Relaxed structures from a DFT study of Hf on Si's site at the 30° Shockley partial in Si (Fd-3m)

They can include metastable forms and reference structures, such as a clean host or a free molecule. Learned potentials proposed many of the starting structures, and made any amorphous part.

The defect in the dipole's cell (HfSi575), relaxed in r2SCAN:
576
Lattice="20.5541 -18.8822 0.9265 19.5229 18.8822 -0.7957 0 0 15.3992" pbc="T T T"
Si 11.993 9.029 -0.32
Si 27.571 9.818 -0.265
Si 16.502 5.887 -0.152
Si 25.389 6.667 -0.163
Si 25.366 9.016 -0.181
Si 14.23 9.82 -0.213
Si 14.249 12.192 -0.206
Si 16.553 3.531 -0.083
Si 23.233 3.526 -0.055
Si 23.178 5.879 -0.117
Si 18.727 6.667 -0.121
Si 18.707 9.023 -0.143
Si 20.932 9.805 -0.135
Si 20.939 12.162 -0.113
Si 23.159 12.947 -0.136
Si 16.494 12.96 -0.131
Si 16.546 15.321 -0.071
Si 23.193 15.303 -0.075
Si 21.024 2.739 -0.038
Si 18.791 16.108 -0.035
Si 12.381 -0.411 0.139
Si 18.92 -0.397 0.085
Si 14.553 0.389 0.069
Si 21.128 0.385 0.07
Si 12.423 -2.779 0.264
Si 25.745 -2.761 0.275
Si 28.084 -6.674 0.412
Si 10.289 -6.036 0.433
Si 10.284 -3.727 0.433
Si 30.321 -5.858 0.517
Si 30.325 -3.476 0.473
Si 8.05 -6.731 0.551
Si 5.877 -2.773 0.664
Si 32.589 -2.704 0.802
Si 5.956 -0.393 0.837
Si 3.793 0.408 0.922
Si 39.52 -0.404 1.031
Si 37.316 0.399 1.058
Si 32.787 -0.348 1.199
Si 4.065 2.762 1.153
Si 6.333 3.527 1.238
Si 6.378 5.891 1.316
Si 33.113 3.615 1.423
Si 33.133 5.952 1.478
Si 8.627 6.643 1.518
Si 10.877 9.832 1.582
Si 9.187 -0.625 1.712
Si 10.952 2.693 1.679
Si 30.905 2.893 1.694
Si 13.138 5.879 1.68
Si 28.684 6.762 1.651
Si 15.357 9.032 1.725
Si 28.68 9.089 1.653
Si 13.177 3.516 1.763
Si 26.545 3.548 1.819
Si 19.845 5.881 1.814
Si 26.503 5.902 1.759
Si 15.369 6.669 1.755
Si 22.063 6.663 1.807
Si 22.039 9.016 1.788
Si 17.59 9.81 1.777
Si 24.255 9.798 1.753
Si 24.254 12.147 1.772
Si 17.606 12.17 1.795
Si 19.836 12.952 1.818
Si 17.683 2.745 1.867
Si 24.348 2.745 1.877
Si 19.9 3.526 1.876
Si 19.885 15.309 1.881
Si 22.112 16.104 1.871
Si 15.6 -0.398 2.043
Si 22.25 -0.404 2.004
Si 28.812 -0.386 2
Si 11.247 0.367 2.036
Si 17.805 0.392 2.007
Si 24.444 0.39 1.987
Si 17.959 -16.12 2.079
Si 20.186 -15.323 2.065
Si 20.239 -12.966 2.143
Si 20.174 -3.538 2.12
Si 15.726 -2.751 2.13
Si 22.389 -2.757 2.131
Si 15.822 -12.155 2.197
Si 22.468 -12.182 2.163
Si 15.822 -9.807 2.227
Si 22.485 -9.823 2.196
Si 18.038 -9.026 2.19
Si 24.717 -9.046 2.245
Si 18.014 -6.673 2.18
Si 24.706 -6.684 2.228
Si 13.572 -5.9 2.242
Si 20.23 -5.892 2.173
Si 13.528 -3.548 2.192
Si 26.898 -3.535 2.237
Si 26.937 -5.899 2.308
Si 9.169 -2.884 2.324
Si 29.122 -2.715 2.321
Si 30.876 0.62 2.26
Si 29.201 -9.858 2.405
Si 11.388 -9.056 2.352
Si 11.376 -6.72 2.372
Si 31.452 -6.671 2.469
Si 6.942 -5.957 2.495
Si 6.96 -3.618 2.539
Si 33.698 -5.904 2.644
Si 33.741 -3.538 2.704
Si 7.255 0.363 2.691
Si 36.01 -2.773 2.794
Si 2.719 -0.408 2.833
Si 0.53 0.398 2.868
Si 36.282 -0.415 2.993
Si 34.114 0.389 3.046
Si 7.478 2.703 3.147
Si 34.2 2.765 3.29
Si 32.029 6.722 3.424
Si 9.749 3.43 3.535
Si 9.754 5.821 3.477
Si 11.995 9.024 3.533
Si 29.795 3.726 3.585
Si 29.788 6.035 3.563
Si 11.99 6.644 3.579
Si 14.234 9.808 3.64
Si 27.573 9.835 3.599
Si 14.322 2.737 3.731
Si 27.659 2.768 3.741
Si 16.497 5.887 3.7
Si 23.18 5.885 3.735
Si 18.724 6.666 3.731
Si 25.389 6.678 3.688
Si 18.707 9.024 3.708
Si 25.366 9.028 3.673
Si 20.932 9.806 3.716
Si 14.258 12.174 3.652
Si 20.943 12.164 3.736
Si 16.499 12.95 3.724
Si 23.167 12.948 3.714
Si 21.026 2.742 3.814
Si 16.548 3.528 3.772
Si 23.233 3.531 3.796
Si 16.554 15.309 3.79
Si 23.212 15.307 3.771
Si 18.793 16.103 3.821
Si 18.946 -0.396 3.931
Si 25.52 -0.402 3.943
Si 21.145 0.389 3.92
Si 27.693 0.399 3.892
Si 21.279 -16.118 3.98
Si 16.884 -15.314 4.03
Si 23.52 -15.324 4.011
Si 19.054 -2.75 4.034
Si 12.229 -0.426 4.047
Si 14.443 0.388 3.951
Si 16.918 -12.958 4.102
Si 23.577 -12.965 4.089
Si 19.138 -12.173 4.077
Si 19.145 -9.816 4.111
Si 21.369 -9.035 4.117
Si 21.349 -6.679 4.106
Si 16.902 -5.891 4.106
Si 23.574 -5.901 4.137
Si 16.847 -3.539 4.055
Si 23.522 -3.545 4.076
Si 12.416 -2.772 4.123
Si 25.742 -2.751 4.122
Si 25.819 -12.191 4.158
Si 12.509 -9.83 4.245
Si 25.844 -9.824 4.183
Si 14.714 -9.026 4.162
Si 14.692 -6.677 4.155
Si 28.084 -9.045 4.301
Si 28.093 -6.665 4.257
Si 10.244 -5.909 4.293
Si 10.224 -3.549 4.298
Si 30.346 -3.457 4.298
Si 8.04 -6.708 4.413
Si 30.331 -5.846 4.353
Si 5.916 -2.796 4.508
Si 32.636 -2.74 4.63
Si 6.128 -0.432 4.628
Si 3.919 0.389 4.729
Si 30.941 0.615 4.729
Si 33.005 -0.406 4.949
Si 39.523 -0.411 4.915
Si 37.345 0.397 4.954
Si 4.083 2.753 4.993
Si 6.346 3.517 5.071
Si 33.142 3.613 5.244
Si 6.386 5.885 5.157
Si 33.144 5.951 5.319
Si 30.944 2.866 5.405
Si 8.632 6.642 5.362
Si 10.876 9.838 5.429
Si 10.924 2.68 5.544
Si 13.129 5.868 5.535
Si 28.693 6.74 5.515
Si 28.685 9.072 5.51
Si 13.161 3.5 5.618
Si 26.502 5.901 5.609
Si 15.363 6.662 5.609
Si 15.356 9.026 5.581
Si 22.037 9.016 5.641
Si 17.59 9.805 5.63
Si 24.253 9.796 5.609
Si 24.248 12.145 5.631
Si 29.001 -0.357 5.729
Si 17.689 2.747 5.717
Si 24.347 2.744 5.728
Si 19.906 3.528 5.729
Si 26.544 3.547 5.659
Si 19.847 5.883 5.666
Si 22.064 6.663 5.66
Si 17.609 12.165 5.65
Si 19.84 12.951 5.669
Si 19.892 15.309 5.732
Si 22.121 16.106 5.716
Si 17.828 0.394 5.837
Si 17.967 -16.117 5.933
Si 20.19 -15.317 5.92
Si 15.632 -0.399 5.853
Si 22.243 -0.404 5.87
Si 24.436 0.39 5.855
Si 20.24 -12.96 5.994
Si 15.83 -12.153 6.042
Si 22.469 -12.174 6.014
Si 22.488 -9.815 6.045
Si 18.04 -9.025 6.041
Si 18.014 -6.672 6.033
Si 20.23 -5.892 6.024
Si 13.533 -3.554 6.041
Si 20.174 -3.537 5.971
Si 15.731 -2.753 5.972
Si 22.39 -2.756 5.981
Si 11.09 0.349 5.987
Si 15.824 -9.805 6.076
Si 24.722 -9.035 6.095
Si 24.716 -6.672 6.075
Si 13.576 -5.906 6.084
Si 26.922 -3.514 6.074
Si 29.159 -2.692 6.149
Si 11.388 -9.063 6.174
Si 11.379 -6.727 6.171
Si 26.951 -5.882 6.152
Si 29.203 -9.857 6.251
Si 31.449 -6.661 6.316
Si 9.141 -2.872 6.304
Si 6.933 -5.955 6.362
Si 6.94 -3.619 6.425
Si 33.701 -5.915 6.496
Si 33.751 -3.555 6.559
Si 36.011 -2.774 6.649
Si 2.778 -0.406 6.644
Si 7.088 0.392 6.644
Si 0.586 0.397 6.701
Si 36.244 -0.412 6.861
Si 34.069 0.411 6.895
Si 9.139 -0.62 6.957
Si 7.447 2.722 7.017
Si 34.189 2.77 7.135
Si 9.746 5.828 7.33
Si 32.035 6.721 7.266
Si 9.732 3.44 7.391
Si 29.85 3.58 7.397
Si 29.83 5.93 7.389
Si 11.985 6.649 7.429
Si 11.993 9.029 7.382
Si 27.571 9.819 7.449
Si 25.392 6.663 7.543
Si 25.366 9.015 7.525
Si 14.232 9.813 7.494
Si 14.255 12.182 7.513
Si 14.333 2.736 7.577
Si 27.674 2.768 7.574
Si 16.552 3.533 7.62
Si 16.5 5.89 7.551
Si 23.18 5.879 7.589
Si 18.726 6.668 7.582
Si 18.706 9.025 7.561
Si 20.93 9.807 7.568
Si 20.937 12.163 7.591
Si 23.156 12.948 7.568
Si 16.499 12.954 7.576
Si 16.555 15.313 7.647
Si 23.191 15.305 7.629
Si 25.636 -0.397 7.748
Si 27.845 0.422 7.66
Si 21.031 2.74 7.669
Si 23.243 3.526 7.652
Si 18.798 16.107 7.671
Si 21.291 -16.117 7.827
Si 12.378 -0.411 7.841
Si 18.923 -0.397 7.793
Si 14.55 0.389 7.771
Si 21.131 0.386 7.781
Si 16.881 -15.316 7.88
Si 23.53 -15.325 7.853
Si 23.583 -12.966 7.933
Si 19.138 -12.172 7.928
Si 16.842 -3.535 7.907
Si 23.535 -3.537 7.921
Si 19.05 -2.75 7.885
Si 16.918 -12.959 7.951
Si 25.825 -12.195 8.002
Si 19.148 -9.816 7.96
Si 25.847 -9.826 8.029
Si 14.71 -9.029 8.011
Si 21.372 -9.032 7.967
Si 14.683 -6.68 8.007
Si 21.356 -6.675 7.954
Si 16.894 -5.889 7.957
Si 23.583 -5.895 7.984
Si 12.421 -2.778 7.965
Si 25.761 -2.748 7.961
Si 12.497 -9.815 8.092
Si 28.086 -9.044 8.148
Si 28.094 -6.663 8.104
Si 10.287 -6.034 8.135
Si 10.282 -3.725 8.134
Si 30.341 -3.444 8.147
Si 30.329 -5.838 8.205
Si 8.049 -6.729 8.26
Si 5.874 -2.771 8.369
Si 32.633 -2.762 8.48
Si 5.949 -0.391 8.543
Si 3.784 0.408 8.631
Si 39.555 -0.407 8.75
Si 33.023 -0.44 8.791
Si 37.366 0.396 8.795
Si 4.063 2.763 8.855
Si 6.332 3.528 8.938
Si 6.377 5.892 9.016
Si 33.148 3.597 9.108
Si 33.145 5.939 9.162
Si 8.626 6.645 9.217
Si 30.951 2.83 9.31
Si 28.715 6.703 9.332
Si 28.696 9.048 9.348
Si 10.875 9.841 9.279
Si 9.184 -0.623 9.413
Si 31.045 0.516 9.417
Si 10.95 2.694 9.379
Si 13.137 5.88 9.381
Si 15.355 9.033 9.434
Si 13.174 3.516 9.463
Si 26.584 3.53 9.517
Si 19.845 5.881 9.516
Si 26.52 5.886 9.46
Si 15.367 6.67 9.459
Si 22.063 6.662 9.51
Si 22.039 9.016 9.49
Si 17.588 9.811 9.482
Si 24.255 9.797 9.456
Si 24.254 12.147 9.474
Si 17.603 12.171 9.506
Si 19.833 12.954 9.524
Si 28.902 -0.393 9.625
Si 17.683 2.744 9.568
Si 24.376 2.739 9.582
Si 19.902 3.526 9.577
Si 19.882 15.311 9.591
Si 22.109 16.106 9.577
Si 15.598 -0.4 9.744
Si 22.292 -0.403 9.7
Si 11.244 0.367 9.736
Si 17.804 0.392 9.71
Si 24.508 0.385 9.669
Si 17.968 -16.117 9.782
Si 20.192 -15.32 9.767
Si 20.243 -12.963 9.842
Si 20.181 -3.535 9.817
Si 15.726 -2.753 9.829
Si 22.401 -2.756 9.826
Si 15.83 -12.158 9.893
Si 22.472 -12.179 9.862
Si 15.824 -9.809 9.923
Si 22.488 -9.819 9.894
Si 18.04 -9.025 9.888
Si 24.721 -9.042 9.943
Si 18.017 -6.672 9.878
Si 24.712 -6.679 9.923
Si 13.571 -5.904 9.941
Si 20.235 -5.89 9.871
Si 13.527 -3.551 9.891
Si 26.912 -3.53 9.923
Si 11.391 -9.063 10.046
Si 26.946 -5.895 10.002
Si 9.168 -2.883 10.025
Si 29.145 -2.723 10.022
Si 29.201 -9.855 10.103
Si 11.375 -6.725 10.069
Si 31.447 -6.657 10.168
Si 6.941 -5.955 10.2
Si 6.959 -3.617 10.243
Si 33.694 -5.894 10.356
Si 33.729 -3.527 10.436
Si 7.253 0.366 10.392
Si 36.002 -2.763 10.5
Si 2.714 -0.407 10.55
Si 0.522 0.397 10.598
Si 36.266 -0.405 10.706
Si 34.08 0.369 10.784
Si 7.477 2.705 10.847
Si 34.199 2.751 10.994
Si 32.055 6.712 11.116
Si 9.748 3.432 11.235
Si 9.753 5.823 11.176
Si 11.992 9.03 11.232
Si 29.867 3.661 11.304
Si 29.825 5.988 11.258
Si 11.988 6.649 11.278
Si 14.228 9.819 11.346
Si 27.583 9.812 11.289
Si 14.32 2.736 11.429
Si 16.496 5.885 11.4
Si 23.187 5.879 11.432
Si 18.722 6.666 11.431
Si 25.399 6.669 11.385
Si 18.706 9.023 11.409
Si 25.371 9.02 11.369
Si 20.931 9.807 11.416
Si 14.246 12.189 11.365
Si 20.943 12.164 11.437
Si 23.166 12.949 11.414
Si 16.488 12.961 11.43
Si 21.033 2.74 11.511
Si 27.687 2.749 11.464
Si 16.546 3.527 11.47
Si 23.243 3.525 11.492
Si 16.536 15.322 11.501
Si 23.213 15.307 11.473
Si 18.779 16.107 11.527
Si 18.958 -0.397 11.625
Si 25.556 -0.436 11.646
Si 21.164 0.387 11.61
Si 27.741 0.363 11.616
Si 21.274 -16.118 11.686
Si 16.879 -15.313 11.731
Si 23.516 -15.324 11.714
Si 19.058 -2.75 11.731
Si 12.227 -0.429 11.745
Si 14.44 0.386 11.65
Si 16.92 -12.956 11.802
Si 23.574 -12.966 11.79
Si 19.139 -12.172 11.776
Si 19.147 -9.814 11.81
Si 21.371 -9.035 11.816
Si 21.352 -6.677 11.804
Si 16.903 -5.892 11.804
Si 23.579 -5.904 11.835
Si 16.849 -3.539 11.753
Si 23.527 -3.547 11.774
Si 12.415 -2.774 11.821
Si 25.76 -2.782 11.825
Si 25.816 -12.192 11.858
Si 12.509 -9.836 11.939
Si 25.841 -9.826 11.883
Si 14.716 -9.03 11.86
Si 14.692 -6.681 11.853
Hf 30.326 0.956 11.879
Si 28.08 -9.047 12
Si 28.086 -6.67 11.958
Si 10.245 -5.914 11.991
Si 10.225 -3.553 11.996
Si 30.338 -3.458 12.02
Si 8.046 -6.723 12.107
Si 30.318 -5.844 12.055
Si 5.916 -2.793 12.209
Si 32.587 -2.646 12.32
Si 6.13 -0.431 12.33
Si 3.922 0.39 12.435
Si 39.477 -0.407 12.638
Si 32.657 -0.254 12.551
Si 37.28 0.396 12.692
Si 4.082 2.754 12.694
Si 6.346 3.518 12.772
Si 33.176 3.67 12.947
Si 6.385 5.885 12.857
Si 33.171 5.99 13.026
Si 8.631 6.644 13.062
Si 10.873 9.842 13.129
Si 10.924 2.68 13.243
Si 13.128 5.869 13.233
Si 28.707 6.705 13.215
Si 28.694 9.048 13.199
Si 31.014 2.953 13.301
Si 13.16 3.501 13.316
Si 26.508 5.891 13.306
Si 15.361 6.662 13.308
Si 15.354 9.026 13.279
Si 22.039 9.014 13.336
Si 17.588 9.807 13.328
Si 24.255 9.794 13.303
Si 24.25 12.143 13.326
Si 17.607 12.167 13.348
Si 17.688 2.744 13.412
Si 24.354 2.741 13.426
Si 19.905 3.526 13.422
Si 26.555 3.537 13.377
Si 19.848 5.88 13.361
Si 22.065 6.661 13.354
Si 19.838 12.952 13.368
Si 19.889 15.31 13.43
Si 22.119 16.105 13.415
Si 15.633 -0.401 13.548
Si 17.83 0.392 13.529
Si 17.947 -16.119 13.64
Si 20.176 -15.321 13.623
Si 22.259 -0.405 13.56
Si 24.46 0.388 13.56
Si 20.232 -12.965 13.696
Si 22.461 -12.18 13.715
Si 15.85 -12.126 13.744
Si 22.481 -9.823 13.746
Si 18.048 -9.013 13.74
Si 18.019 -6.664 13.732
Si 20.235 -5.887 13.723
Si 13.534 -3.556 13.739
Si 20.178 -3.534 13.669
Si 15.731 -2.754 13.67
Si 22.395 -2.758 13.68
Si 29.076 -0.405 13.689
Si 11.092 0.348 13.685
Si 15.835 -9.786 13.777
Si 24.713 -9.048 13.796
Si 24.703 -6.689 13.778
Si 13.576 -5.909 13.783
Si 26.902 -3.551 13.794
Si 11.391 -9.07 13.872
Si 11.379 -6.732 13.869
Si 26.934 -5.91 13.857
Si 29.128 -2.75 13.89
Si 29.201 -9.856 13.952
Si 31.44 -6.657 14.017
Si 9.144 -2.874 14.002
Si 6.936 -5.959 14.053
Si 6.943 -3.622 14.12
Si 33.676 -5.867 14.196
Si 33.701 -3.488 14.253
Si 2.772 -0.407 14.343
Si 7.095 0.393 14.342
Si 35.97 -2.748 14.351
Si 0.577 0.396 14.399
Si 36.061 -0.377 14.568
Si 33.814 0.43 14.582
Si 9.144 -0.622 14.656
Si 7.45 2.723 14.716
Si 34.148 2.773 14.854
Si 9.747 5.829 15.03
Si 32.032 6.729 14.975
Si 9.734 3.441 15.09
Si 29.813 5.972 15.141
Si 11.986 6.649 15.128
Si 29.817 3.641 15.177
Si 14.333 2.736 15.275
Si 27.66 2.757 15.3
Si 27.764 0.401 15.431
Si 21.286 -16.119 15.525
Si 25.579 -0.41 15.493
Si 16.853 -15.322 15.586
Si 23.527 -15.327 15.553
Si 23.579 -12.968 15.633
Si 19.129 -12.177 15.631
Si 16.842 -3.535 15.606
Si 23.523 -3.546 15.627
Si 19.05 -2.75 15.583
Si 16.907 -12.962 15.655
Si 25.822 -12.2 15.703
Si 19.144 -9.819 15.661
Si 25.842 -9.832 15.731
Si 14.711 -9.025 15.713
Si 21.367 -9.037 15.668
Si 14.684 -6.677 15.708
Si 21.35 -6.68 15.656
Si 16.895 -5.888 15.656
Si 23.575 -5.903 15.687
Si 12.497 -9.81 15.797
Si 28.081 -9.052 15.851
